Calculated properties

Compound, Space group, System, Theory, Remark, Result
Co4Al3Si, "R3, no. 146", -, HSE06, -, average DOS within approximately ±0.4 eV of the Fermi level 0.407 states/eV per atom
PtPdAgB, R3m, "(11-20) surface, 6.1 Å film", HSE06, -, work function Φ 4.77 eV
(10-10)-oriented CaZnSn surface, "P63mc, no. 186", 8.0 Å film, r²SCAN, -, average nearest-neighbour interatomic distance 2.824 Å; vertical distance between the film's topmost and bottommost nuclei 6.936 Å; shortest interatomic contact 2.645 Å
PtS, P42/mmc, "N substituting for S, under +1.5% of biaxial strain in the (001) plane, 1 in 16", GGA-PBEsol, -, a 3.522 Å; c 5.925 Å; mean distance between the dopant and its 4 nearest neighbours 2.123 Å; atomic volume change ΔΩ/Ω0 -1.196 %
Zn3GaO4, I-42m, "Al substituting for Ga, 1 in 4", r²SCAN+rVV10, -, substitution energy -2.57 eV
Ni7SiAl8, "Fd-3m, no. 227", far pair, HSE06, doubtful: it includes the strain energy of another functional's geometry, pair association energy (negative favors association) 0.501 eV
HfPd9Bi2, P4/mmm, "neutral N interstitial, 24-atom cell", r²SCAN+rVV10, -, average DOS within approximately ±0.4 eV of the Fermi level 0.455 states/eV per atom
Ba3MoO6, "C2/m, no. 12", -, r²SCAN+D3(BJ), -, mean atomic volume 16.7 Å3/atom
In3GaAl2As6, Cm, "Ge substituting for In (site 2 of 3), 1 in 9", LDA, doubtful: it includes the strain energy of another functional's geometry, substitution energy 1.12 eV
(1 1 0)-oriented Y4CN surface, "Imma, no. 74", 5.0 Å film, HSE06, -, work function Φ 2.47 eV
Cd6HgSe7, R3m, "neutral Se vacancy (site 1 of 7), 42-atom cell, from the pure elements", vdW-DF3-opt2, doubtful: it includes the strain energy of another functional's geometry, energy of formation 2.39 eV
Ba2Pt5Ga4, Fmmm, -, r²SCAN, -, a 5.764 Å; unit cell dimension b 10.27 Å; c 15.34 Å
Ag8Au2Sn2BiSb3, "Fmm2, no. 42", -, GGA-PBEsol, -, average DOS within approximately ±0.4 eV of the Fermi level 0.343 states/eV per atom; formation energy referenced to the P-4m2 phases of Ag4AuSnSb2 and Ag4AuSnBi2 0.415 meV/atom
(10-10)-oriented CaSb surface, "P63/mmc, no. 194", 8.2 Å film, HSE06, -, calculated band gap Eg 0.21 eV
La2Ni3Ga2, P21/m, "In substituting for Ga, 1 in 8", r²SCAN, -, a 4.120 Å; unit cell dimension b 7.109 Å; c 9.251 Å; mean distance between the dopant and its 5 nearest neighbours 2.690 Å; atomic volume change ΔΩ/Ω0 1.622 %
Au4Ag2LiCd2, "Cm, no. 8", -, HSE06, -, calculated band gap Eg 0.00 eV